Calculated properties

tetragonal WGe2 [I4/mmm], at p = 1.5 GPa / PBE (remark: without LO-TO splitting) / highest Γ-point phonon frequency 264 1/cm
tetragonal Sr2ZrTiO6 [I4/m], ε = -2.25% along [110], all other strain components zero / rev-vdW-DF2 (remark: doubtful) / electron effective mass 0.77 m_e
hexagonal SnMo3S8 [P-6m2] / GFN1-xTB (tight binding) (remark: doubtful: it relaxed to a cell whose proportions differ from the given one's by over 8%) / elastic stiffness coefficient c33 99.02 GPa / elastic stiffness coefficient c44 2.05 GPa / Poisson's ratio (Hill) 0.355
monoclinic HfPtSe4 [C2/m], under biaxial strain of -0.8% in the (100) plane / r2SCAN+D3(BJ) / longest Pt–neighbour distance in the first coordination sphere 2.555 angstrom / out-of-plane strain normal to (100) 0.642 %
Sr2HfSnO6 [P4/mmm], at 3 GPa / HSE06@PBE / calculated band gap Eg 4.26 eV
Pb3Se2Te [C2/c], -0.8% biaxial strain in the (100) plane / MACE-MPA-0 (machine-learned potential) / V/N 31.8 Å³/atom
cubic Ta3Sn [Pm-3m] / PBEsol (remark: doubtful: the cell is unstable against strain in DFT) / elastic stiffness coefficient c11 166.2 GPa / elastic stiffness coefficient c12 203.6 GPa / elastic stiffness coefficient c44 92.51 GPa
monoclinic MgZnW2O8 [P2], (001) in-plane biaxial strain of +2%, no out-of-plane cell relaxation / PBE0@PBE / calculated direct band gap 5.568 eV
CdI2-type MgBr2 [P-3m1], under biaxial strain of +1% in the (0001) plane / PET-OMat-S+D3(BJ) (machine-learned potential) / energy relative to the unstrained structure 1.313 meV atom⁻¹ / mean in-plane stress (negative in compression) 0.767 GPa
SbNbC2, sheet, -1.2% uniaxial strain in its plane, at right angles to a shortest lattice vector / SevenNet-0 (machine-learned potential) / energy relative to the unstrained structure 0.758 meV atom⁻¹ / in-plane uniaxial stress (+ tensile, − compressive) -0.765 N/m
rock-salt LiCl [Fm-3m], at 12 GPa / LDA / hole eff. mass (directional harmonic avg.) 0.989 m_e
orthorhombic Pb3ZrTi2O9 [Pmm2], under biaxial strain of +1% in the (100) plane / r2SCAN (remark: doubtful) / electron effective mass 1.27 m_e
tetragonal Mn3Pt [P-4m2] / PBEsol / a-axis lattice constant 3.660 angstrom / c-axis lattice parameter 3.762 angstrom / ρ_calc 11.86 g/cm3 / average nearest-neighbor distance 2.572 angstrom / shortest bond length from Mn to its first coordination sphere 2.572 angstrom / longest Mn–neighbour distance in the first coordination sphere 2.677 angstrom
monoclinic ordered InP0.25As0.75 [Cm] / PBE / V/N 28.8 Å³/atom
Hf3MoN4 [Imm2] / r2SCAN / formation energy from the elements -1.55 eV/atom
rhombohedral GeZnO2 [R-3m] / r2SCAN / electron effective mass 0.40 m_e
pyrochlore La2Hf2O7 [Fd-3m] / PBE0@PBE / calculated band gap Eg 6.87 eV; vs observed: La2Hf2O7 (Fd-3m): band gap 5.6 eV (film, photoconductivity)
antiperovskite Mn3GaC [Pm-3m], spins ferromagnetic / r2SCAN (remark: doubtful: it includes the strain energy of another functional's geometry) / formation energy from the elements -0.08 eV/atom
tetragonal HfNbO4 [P-4m2], +2.4% [001] uniaxial strain / PBEsol / V/N 10.7 Å³/atom
orthorhombic Ga3AlSb2As2 [Pmm2], under biaxial strain of +1% in the (100) plane / r2SCAN / longest Al–neighbour distance in the first coordination sphere 2.651 angstrom / out-of-plane strain normal to (100) -0.528 %
hexagonal GeSi2C3 [P63mc], in the TiSi2C3 lattice / PBEsol / calculated direct band gap 3.123 eV
cubic Ba2ZrTiO6 [Fm-3m], -1% [110] uniaxial strain / AM05 / hole eff. mass (directional harmonic avg.) 1.159 m_e / energy relative to the unstrained structure 1.145 meV atom⁻¹ / axial stress under uniaxial loading (tensile positive) -2.715 GPa
cubic LiLu4AlTe8 [F-43m] / PBEsol / V/N 31.5 Å³/atom
ordered VS1.5Se0.5, two-dimensional (2D) nanosheet, in-plane strain: +1%, biaxial / r2SCAN / average nearest-neighbor distance 2.389 angstrom / vertical distance between the top and bottom atoms 3.109 angstrom / shortest bond length from V to its first coordination sphere 2.362 angstrom / longest V–neighbour distance in the first coordination sphere 2.509 angstrom